First-principles data

Compound & Symmetry & Theory & Result \\
\hline
IrSe6SiSr2 & P2_1, #4 & r2SCAN & energy relative to competing phases 56 meV atom⁻¹ \\
BiGa3O6 & Cmc21 & r2SCAN+rVV10 & energy relative to competing phases 24 meV atom⁻¹; E_coh 4.81 eV/atom \\
CO6Zr2 & P-1, #2 & r2SCAN+rVV10 & energy relative to competing phases 44 meV atom⁻¹ \\
KLaNa13O20Si4Tc & I-4, #82 & r2SCAN & energy relative to competing phases 37 meV atom⁻¹ \\